DFT results

PBEsol ΔSCF on r2SCAN+rVV10 geometries run on pristine am-Al2O3 surface, surface Al atom (bonded to 4 O, and to Cl of the adsorbate; 1.0 Å below the adsorbate-free surface's top heavy atom) beside reacted BCl3 (split into BCl2 (on Al and O) and Cl (on Al)), surface concentration Γ = 0.90 nm⁻² (remark: its lab check passed, but had no case like this; one small patch, and a learned potential made the glass; other products may be lower) finished: core-level Al 2p3/2 binding-energy shift (relative to the substrate's own line) = 0.57 eV